Computed values

At the r²SCAN level, Nb$_4$AlC$_2$As (P$\bar{6}$m2, No. 187) (remark: metallic, and in good metals electrons carry most of the heat) shows a carrier thermal conductivity at 300 K according to the Wiedemann–Franz law of 27 W m⁻¹ K⁻¹, a Pugh's ratio B/G of 1.59, a longitudinal sound velocity of 7.04 km/s, a speed of sound (transverse waves) of 4.11 km/s, a v$_m$ of 4.56 km/s, a Debye characteristic temperature of 557 K and a κ$_{ph}$,min of 1.4 W m⁻¹ K⁻¹. According to r²SCAN, Hf2WAl3 (R-3m) (remark: metallic, and in good metals electrons carry most of the heat) has a carrier thermal conductivity at 300 K according to the Wiedemann–Franz law of 24 W m⁻¹ K⁻¹, a Pugh's ratio B/G of 1.45, a longitudinal sound velocity of 5.48 km/s, a speed of sound (transverse waves) of 3.28 km/s, a v$_m$ of 3.63 km/s, a Debye characteristic temperature of 417 K and a κ$_{ph}$,min of 1.0 W m⁻¹ K⁻¹. According to r²SCAN, Zr$_2$Ge (I4/mcm, No. 140) (remark: metallic, and in good metals electrons carry most of the heat) has a carrier thermal conductivity at 300 K according to the Wiedemann–Franz law of 34 W m⁻¹ K⁻¹, a Pugh's ratio B/G of 1.42, a longitudinal sound velocity of 5.91 km/s, a speed of sound (transverse waves) of 3.56 km/s, a v$_m$ of 3.94 km/s, a Debye characteristic temperature of 432 K and a κ$_{ph}$,min of 0.98 W m⁻¹ K⁻¹. At the r²SCAN level, Y$_2$RuAl$_4$Ge$_2$ (I4/mmm, No. 139) (remark: metallic, and in good metals electrons carry most of the heat) shows a carrier thermal conductivity at 300 K according to the Wiedemann–Franz law of 20 W m⁻¹ K⁻¹, a Pugh's ratio B/G of 1.56, a longitudinal sound velocity of 5.85 km/s, a speed of sound (transverse waves) of 3.44 km/s, a v$_m$ of 3.81 km/s, a Debye characteristic temperature of 424 K and a κ$_{ph}$,min of 0.99 W m⁻¹ K⁻¹. At the r²SCAN level, MgRh$_2$Zn (Fm$\bar{3}$m, No. 225) (remark: metallic, and in good metals electrons carry most of the heat) shows a carrier thermal conductivity at 300 K according to the Wiedemann–Franz law of 130 W m⁻¹ K⁻¹, a Pugh's ratio B/G of 2.19, a longitudinal sound velocity of 5.40 km/s, a speed of sound (transverse waves) of 2.88 km/s, a v$_m$ of 3.22 km/s, a Debye characteristic temperature of 398 K and a κ$_{ph}$,min of 1.1 W m⁻¹ K⁻¹. At the r²SCAN level, HfZr2N (Immm) (remark: metallic, and in good metals electrons carry most of the heat) shows a carrier thermal conductivity at 300 K according to the Wiedemann–Franz law of 24 W m⁻¹ K⁻¹, a Pugh's ratio B/G of 2.45, a longitudinal sound velocity of 5.16 km/s, a speed of sound (transverse waves) of 2.65 km/s, a v$_m$ of 2.97 km/s, a Debye characteristic temperature of 337 K and a κ$_{ph}$,min of 0.84 W m⁻¹ K⁻¹. According to r²SCAN, Ti$_2$MoZn (Fm$\bar{3}$m, No. 225) (remark: metallic, and in good metals electrons carry most of the heat) has a carrier thermal conductivity at 300 K according to the Wiedemann–Franz law of 20 W m⁻¹ K⁻¹, a Pugh's ratio B/G of 3.14, a longitudinal sound velocity of 5.67 km/s, a speed of sound (transverse waves) of 2.68 km/s, a v$_m$ of 3.01 km/s, a Debye characteristic temperature of 360 K and a κ$_{ph}$,min of 0.99 W m⁻¹ K⁻¹. At the r²SCAN level, ScZr$_2$Al (P4/mmm, No. 123) (remark: metallic, and in good metals electrons carry most of the heat) shows a carrier thermal conductivity at 300 K according to the Wiedemann–Franz law of 13 W m⁻¹ K⁻¹, a Pugh's ratio B/G of 1.86, a longitudinal sound velocity of 5.51 km/s, a speed of sound (transverse waves) of 3.08 km/s, a v$_m$ of 3.43 km/s, a Debye characteristic temperature of 370 K and a κ$_{ph}$,min of 0.85 W m⁻¹ K⁻¹.